When the band of the Si-Ge stretch of GeH3 bonded to Si (mixed with the motion of the slab's own bonds; one mode per cell) at the reacting site after the step GeH4(g) → GeH3* + H* (at two neighbouring top atoms (bare Si and bare Si)) on otherwise H-terminated Si(111) (slab model with a cell area of 1.2 nm²) is calculated with r2SCAN+rVV10 (remark: the product may have lower forms), the mean bond length ⟨r⟩ of the stretching bonds is 2.379 Å and the axial component of the bond's Cartesian interatomic force constant is 8.4 eV/Å².

When the band of the O-H stretch of hydrogen-bonded OH bonded to Hf and Si (one mode per cell) at the reacting site before the step O-H* + O-HfCl3* → (O)2HfCl2* + HCl (earlier: HfCl4 binds at O-H and loses Cl as HCl) on SiO2 (amorphous, surface OH: 4.1 nm⁻²) (slab model with a cell area of 1.5 nm²) is calculated with r2SCAN+rVV10 (remark: one small patch, and a learned potential made the glass), the mean bond length ⟨r⟩ of the stretching bonds is 0.981 Å, the axial component of the bond's Cartesian interatomic force constant is 40.8 eV/Å² and the H···O hydrogen-bond length is 1.99 Å.